hybrid DFT (HSE06) gives TiGe (Pnma) (on the lattice of ZrGe) a lowest optical phonon at the zone centre (negative if imaginary) of 48.91 cm⁻¹. DFT-LDA gives LuSbO4 (No. 65) a lowest optical phonon at the zone centre (negative if imaginary) of 97.38 cm⁻¹. DFT (PBEsol) gives MnPd2PtO6 (No. 65) a lowest optical phonon at the zone centre (negative if imaginary) of 46.69 cm⁻¹. PET-OMat-S+D3(BJ) (machine-learned potential) predicts that HgZn5S3Se3 (No. 156) has a lowest optical phonon at the zone centre (negative if imaginary) of 25.42 cm⁻¹. DFT (PBEsol) gives CaWO4 (No. 13) (+0.8% (100) biaxial strain) a lowest optical phonon at the zone centre (negative if imaginary) of 75.43 cm⁻¹, a mean electronic relative permittivity of 4.207 and a long-wavelength refractive index (mean over directions) of 2.051. When unstrained CaWO4 (scheelite, I41/a) is measured, the electronic permittivity is 3.75 (along c) and the refractive index is 1.918 (at 589 nm). hybrid DFT (HSE06) predicts that Sc2PN (No. 123) (external pressure of 1.5 GPa) has a lowest optical phonon at the zone centre (negative if imaginary) of -198.8 cm⁻¹. rVV10 predicts that Hf4TiS6Se4 (No. 156) (uniaxial strain ε = -1% along [1-100]) has a lowest optical phonon at the zone centre (negative if imaginary) of 12.92 cm⁻¹. DFT (r2SCAN) predicts that Nb4AsP3 (C2) (-1.5% biaxial strain in the (001) plane) has a lowest optical phonon at the zone centre (negative if imaginary) of 150.9 cm⁻¹.